DFT results

formula & case & functional & remark & result \\
\hline
clean RuAl(110) & surface Ru atom (bonded to 6 Al and 4 Ru, and to S of the adsorbate; 0.1 Å above the adsorbate-free surface's top heavy atom; one of 2 alike) beside intact adsorbed MeSH, at a coverage of 1.00/nm² & PBEsol ΔSCF on r2SCAN+rVV10 geometries & its lab check passed, but had no case like this; at best metastable, as a reacted form is lower & ΔBE(Ru 3d5/2) vs. the substrate peak 0.20 eV \\
Ru(0001) with 1 ML of H in fcc sites & Ru atom (in HO4Ru; bonded to 4 O) of reacted RuO4 (turned into HO4Ru (with H from the slab, on Ru)), at a coverage of 0.99/nm² & r2SCAN ΔSCF on r2SCAN+rVV10 geometries & not checked against measurements; other products may be lower; less sure for a transition metal in a compound & XPS chemical shift of Ru 3d5/2 vs. Ru bonded to 4 O in RuO4(g) (adsorbate-free surface work function added) -7.81 eV; initial-state Ru 3d5/2 binding energy shift (vs. Ru bound to 4 O in gaseous RuO4, work function of the adsorbate-free surface added) -3.49 eV; core-hole relaxation component of the ruthenium 3d5/2 binding energy shift relative to Ru bonded to 4 O in an isolated RuO4 molecule, vacuum-aligned by adding the work function of the adsorbate-free slab -4.32 eV \\